Computed values

When N on O's site with added H near the interface of amorphous Al2O3 on amorphous InGaZnO4 (0.6 Å into the amorphous InGaZnO4 from interface 2) is calculated with r2SCAN (remark: one site in one model; includes a wider rearrangement of the stack; an unsure charge correction; its depth differs with its charge; not checked against measurements), the energy released on binding a free H atom, with the Fermi level at mid-gap of amorphous InGaZnO4 is 3.95 eV.
We ran HISS on V_O–H complex near the a-La2O3/a-SiO2 interface (6.1 Å into the amorphous La2O3 from interface 1) (remark: one site in one model; a nearby site is lower; a lower state of another sort isn't counted; a lower structure may be missing; the passivant doesn't stay bonded at the defect; its depth differs with its charge; not checked against measurements) and found that its energy required to remove the H atom to a free neutral atom at fixed defect charge +2 is 2.66 eV, its binding energy of H relative to a free H atom (positive if bound), Fermi level at the VBM of amorphous La2O3 is 6.53 eV and its energy released on binding a free H atom, with the Fermi level at mid-gap of amorphous La2O3 is 3.85 eV.
We ran HISS on C on O's site with added H near the interface of amorphous HfO2 on amorphous InGaZn4O7 (0.2 Å into the amorphous HfO2 from interface 1) (remark: one site in one model; includes a wider rearrangement of the stack; the passivant doesn't stay bonded at the defect; not checked against measurements) and found that its energy required to remove the H atom to a free neutral atom at fixed defect charge +4 is 1.21 eV, its energy required to remove the H atom to a free neutral atom at fixed defect charge +3 is 2.80 eV, its energy required to remove the H atom to a free neutral atom at fixed defect charge +2 is 1.99 eV, its energy required to remove the H atom to a free neutral atom at fixed defect charge +1 is 3.03 eV and its hydrogen binding energy (positive when bound, relative to the free atom) for E_F at the bottom of the conduction band of amorphous InGaZn4O7 is 2.14 eV.
When substitutional C on an O site with added H near the amorphous Al2O3/amorphous InGa3Zn2O8 interface (1.0 Å into the amorphous InGa3Zn2O8 from interface 1) is calculated with HSE06 (remark: one site in one model; includes a wider rearrangement of the stack; an unsure charge correction; the passivant doesn't stay bonded at the defect; its depth differs with its charge; not checked against measurements), the energy required to remove the H atom to a free neutral atom at fixed defect charge +6 is 1.09 eV, the binding energy of H relative to a free H atom (positive if bound), Fermi level at the VBM of amorphous InGa3Zn2O8 is 5.70 eV, the energy released on binding a free H atom, with the Fermi level at mid-gap of amorphous InGa3Zn2O8 is 4.27 eV and the hydrogen binding energy (positive when bound, relative to the free atom) for E_F at the bottom of the conduction band of amorphous InGa3Zn2O8 is 2.84 eV.
We ran HISS on Fe on Ga's site with added H near the interface of SiO2 on the polar faces of GaN (3.2 Å into the GaN from interface 1, the Ga face, (0001), of GaN against SiO2) (remark: one site in one model; its depth differs with its charge; not checked against measurements) and found that its energy required to remove the H atom to a free neutral atom at fixed defect charge +1 is 4.15 eV, its energy required to remove the H atom to a free neutral atom at fixed defect charge 0 is 2.77 eV, its energy required to remove the H atom to a free neutral atom at fixed defect charge -1 is 1.47 eV, its E_b vs. free H atom (E_F = E_V of GaN, positive when bound) is 3.99 eV, its energy released on binding a free H atom with the Fermi level in the middle of the GaN band gap is 2.77 eV and its E_bind(H) (isolated-atom reference, exothermic positive, E_F = E_CBM of GaN) is 1.47 eV.
When V_Si plus added H close to the interface between Si4O5N2 and Si(001) (1.0 Å into the Si from interface 1) is calculated with r2SCAN (remark: one site in one model; the defect moves or rebonds away from this site; not checked against measurements), the energy required to remove the H atom to a free neutral atom at fixed defect charge 0 is 3.17 eV and the H detachment energy to a free atom (electron chemical potential at the Si conduction band bottom, positive if bound) is 3.17 eV.
We ran HSE06 on a Si vacancy with added H near the interface of HfO2/SiO2 on Si0.75Ge0.25(001) strained to Si (3.1 Å into the Si0.75Ge0.25 from interface 1, the upper (001) face of Si0.75Ge0.25 against SiO2) (remark: one site in one model; not checked against measurements) and found that its energy required to remove the H atom to a free neutral atom at fixed defect charge +1 is 3.32 eV, its energy required to remove the H atom to a free neutral atom at fixed defect charge 0 is 3.29 eV and its E_b vs. free H atom (E_F = E_V of Si0.75Ge0.25, positive when bound) is 3.29 eV.
When a dangling Si bond with mixed Si2O back-bonding and added H, near the interface of Hf0.5Zr0.5O2/SiO2 on Si(001) (0.6 Å into the Si from interface 1, the upper (001) face of Si against SiO2) is calculated with HISS (remark: one site in one model; a lower structure may be missing; the same calculation in HSE06 missed its lab check), the energy required to remove the H atom to a free neutral atom at fixed defect charge 0 is 3.60 eV, the energy gained on binding a free hydrogen atom when the Fermi level lies at the valence band maximum of silicon is 3.09 eV, the dissociation energy to release a free H atom with the Fermi level at midgap of Si (positive if bound) is 3.60 eV and the H detachment energy to a free atom (electron chemical potential at the Si conduction band bottom, positive if bound) is 3.60 eV.
We ran r2SCAN on Si on Ga's site with added H near the interface of Si3N4 on the polar faces of GaN (5.9 Å into the GaN from interface 1, the Ga face, (0001), of GaN against Si3N4) (remark: one site in one model; not checked against measurements) and found that its E_bind(H) (isolated-atom reference, exothermic positive, E_F = E_CBM of GaN) is 0.95 eV.
We ran HISS on V_O–H complex near the a-Hf0.5Zr0.5O2/a-SiO2 interface (0.3 Å into the amorphous Hf0.5Zr0.5O2 from interface 1) (remark: one site in one model; not checked against measurements) and found that its energy required to remove the H atom to a free neutral atom at fixed defect charge +1 is 4.14 eV and its energy required to remove the H atom to a free neutral atom at fixed defect charge 0 is 2.01 eV.